DFT results

crystal	symmetry	functional	remark	computed bandgap energy [eV]	measured
Na2AgCaF6	P1, #1	HSE06	-	2.9	-
Ag2AuAlF6	C2/m, #12	HSE06	-	3.0	-
AgMg2AlS4	I-42m, #121	GW (G0W0 from r2SCAN)	-	4.1	-
Cs4RbK3Br8	R-3m, #166	HSE06	-	5.5	-
Rb2PdAuO4	Amm2, #38	HSE06	-	1.2	-
Ag2Mg2F7	Fd-3m, #227	HSE06	-	0.0	-
CsPuSiS4	P-1, #2	HSE06	-	2.9	-
Y2IrGa	P4/mmm, #123	r²SCAN	-	0.0	-
CaBeSi2O6	C2/c, #15	r²SCAN	-	5.7	-
WO3	Pbcm	HSE06	-	2.6	WO3 (phase not stated): band gap = 2.8 eV (indirect, approximate)
FrRb2I3	P-3m1, #164	r2SCAN+rVV10	-	4.2	-
BaLaAgTeSe2	Cmcm, #63	HSE06	-	1.9	-
AgS2O6Cl2	P-1, #2	HSE06	-	2.1	-
PdSnTe	Pca2_1, #29	HSE06	-	0.0	-
Y8As3PSe4	R-3m, #166	r²SCAN	-	0.0	-
formic acid (CH2O2)	-	HSE06	-	6.9	-
Na2CoTiF8	Cmmm, #65	HSE06	-	3.3	-
Ca2Cu3AgAs4	P-4m2, #115	r²SCAN	-	0.0	-
NbMo2Se4S2	R3m	HSE06	-	0.0	-
CaYAsS	R3m, #160	HSE06	-	1.0	-
CuMnIrS4	Imma	HSE06	-	0.0	-
RbK3S2	Pmc21	HSE06	-	3.4	-
CsLiPb2Cl6	P1, #1	HSE06	-	3.7	-
BaSrAs3	Cmmm, #65	HSE06	-	0.0	-
C16H13ClINO	P-1	HSE06	-	3.7	-
BaP2TeO8	R32, #155	HSE06	-	4.4	-
TbTmH2Br4	P-6m2, #187	HSE06	4f levels left out	4.6	-
Rb2MgGeTe4	I-42m, #121	HSE06	-	1.5	-
Pd3(AsO4)2	P-1, #2	HSE06	-	2.6	-
CaBi3	Cmcm, #63	r2SCAN+rVV10	-	0.0	CaBi3 (phase not stated): band gap = 0 eV (a metal, no gap)
Cs2LiCaBr5	Cmc2_1, #36	HSE06	-	5.5	-
La3PdPt2In3	P-62m, #189	r²SCAN	-	0.0	-